Calculations on Ti2WP2 (P4/mbm, No. 127) with r2SCAN-L yield an electronic density of states near the Fermi level (within about 0.4 eV) of 0.588 states/eV per atom.
Calculations on MgHfZnCd (Pmmm) with SCAN yield an electronic density of states near the Fermi level (within about 0.4 eV) of 0.387 states/eV per atom.
Calculations on Co2NiAg(100) surface (I4/mmm, No. 139) (5.4 Å film) with HSE06 yield an electronic density of states near the Fermi level (within about 0.2 eV) of 0.211 states/eV per atom, a spin polarization around the Fermi energy of 2.80 % and a maximum local spin moment of 2.252 μB.
Calculations on Ta3NbV(010) surface (C2/m, No. 12) (9.1 Å film) with SevenNet-0 (machine-learned potential) yield a surface energy γ of 2.43 J/m².
With LDA, we obtain for a lead-for-sodium substitution in NaLiS (P4/nmm, No. 129) (25% Pb) (remark: doubtful) a total spin magnetic moment of the cell of 0.296 μB and a maximum local spin moment of 0.070 μB.
Calculations on a gold-for-nickel substitution (next to 4 Ni and 8 Pt) in CrPt4Ni3 (C2/m, No. 12) (1 in 12) with HSEsol yield an electronic density of states near the Fermi level (within about 0.4 eV) of 0.294 states/eV per atom, a spin polarization around the Fermi energy of -14.08 %, a total spin magnetic moment of the cell of 28.66 μB and a maximum local spin moment of 3.082 μB.
With HSE06+D3, we obtain for a nanosheet of Sn2Se3Te (Pm, No. 6) (2 layers) (remark: doubtful) an EA of 5.58 eV.
Calculations on a gallium-for-silicon substitution in Co2HfSi2 (I4/mmm, No. 139) (1 in 10) with HSE06 yield a substitution energy of 1.25 eV.